Computed values

r2SCAN+rVV10 gives orthorhombic gallium oxychloride in Pmmn (calculated at 600 K) a κ$_{L}$,a of 6.8 W/(m·K).
HSE06+SOC predicts that holes in SrCa3Te4 in Cmmm has a maximum power factor per unit relaxation time (PF/τ) at room temperature of 5.0 ×10¹⁰ W/(m K² s), a maximum power factor per unit relaxation time (PF/τ) at 600 K of 13 ×10¹⁰ W/(m K² s) and a maximum power factor per unit relaxation time (PF/τ) at 900 K of 24 ×10¹⁰ W/(m K² s).
r2SCAN predicts that orthorhombic lutetium aluminum oxide Lu$_{3}$AlO$_{6}$ in Cmc2$_{1}$ (remark: signs depend on the cell's orientation) has a second harmonic generation (SHG) coefficient d$_{33}$ of -0.89 pm/V, a second harmonic generation (SHG) coefficient d$_{31}$ of 0.63 pm/V and a second harmonic generation (SHG) coefficient d$_{32}$ of 0.28 pm/V.
r2SCAN predicts that alpha-B2O3 in P3121 has a root-mean-square displacement of boron along the c axis at 298 K of 0.088 angstrom, an rms displacement of B perpendicular to c at 298 K of 0.077 angstrom, a root-mean-square displacement of oxygen along the c axis at 298 K of 0.099 angstrom and an rms displacement of O perpendicular to c at 298 K of 0.085 angstrom.